DFT results

Crystal	Symmetry	Case	Method	Remark	Result	experimental value
Zn$_{3}$HgTe$_{2}$Se$_{2}$	Cm	-	GLLB-SC	-	hole effective mass m$_{h}$* harmonically averaged over directions 0.202 m_e	-
(001) MgCaSi surface	Pnma	t$_{film}$ = 12.4 Å	PBEsol	-	surface formation energy 0.95 J m-2	-
(001) NbTa$_{2}$Si$_{6}$ surface	C222	t$_{film}$ = 13.2 Å	PBE	-	surface formation energy 2.39 J m-2	-
(110) zinc blende BiTl surface	-	t$_{film}$ = 19.4 Å	PBEsol+D3	doubtful: the cells may differ in a second way, such as a distortion that only some of them made, so their differences needn't come from the stated change	DOS within ~0.2 eV of E$_{F}$ 0.191 states/eV per atom	-
(11-20) AlInSb$_{2}$ surface	R3m	t$_{film}$ = 9.1 Å	HSE06@PBE	-	calculated VBM–CBM gap 1.35 eV	-
wurtzite LiF	P6$_{3}$mc	hydrogen substitutional on fluorine, 1 out of 18	SevenNet-l3i5 (machine-learned potential)	-	substitution energy 5.56 eV	-
(110) ZB GaAs surface	-	t$_{film}$ = 10.0 Å	SCAN	-	EA 4.13 eV	electron affinity 4.07 eV (single crystal, (110) face, photoelectric threshold minus gap)
TiZrCN	P4/mmm	Pb substituting for Ti, 1 in 8	r2SCAN+rVV10	-	DOS within ~0.4 eV of E$_{F}$ 0.304 states/eV per atom	-
LiInO	P4/mmm	neutral indium-site vacancy, calculated in a cell of 24 atoms	PBE	-	DOS within ~0.4 eV of E$_{F}$ 0.208 states/eV per atom	-
(010) NbTaAsP surface	Imm2	t$_{film}$ = 3.4 Å	PBEsol	doubtful	WF 4.94 eV	-
CdSe	Fm-3m	-	PBE	doubtful	DOS within ~0.4 eV of E$_{F}$ 0.170 states/eV per atom	-
(11-20) ZnCdTe$_{2}$ surface	P3m1	t$_{film}$ = 8.8 Å	PBE0@PBE	-	EA 3.04 eV	-
InCl	-	(001)-cut slab, approximately 9 Å thick, with Ag on the outermost In sites	HSE06	-	calculated minimum direct band gap 2.961 eV	-
beta-BiKS$_{2}$	-	-	PBEsol	-	E$_{form}$ -0.84 eV atom⁻¹	-
SbSI	Pnma	neutral lithium interstitial, pure-element reservoirs, 24-atom supercell	SevenNet-0+D3(BJ) (machine-learned potential)	-	ΔE$_{f}$ -1.70 eV	-
Cd$_{6}$S$_{3}$SeTe$_{2}$	P3m1	neutral sulfur-site vacancy (site 1 of 3), calculated in a cell of 36 atoms	PBE	-	average outward movement of the atoms coordinating the defect site 0.059 Å; maximum host-atom displacement 0.857 Å	-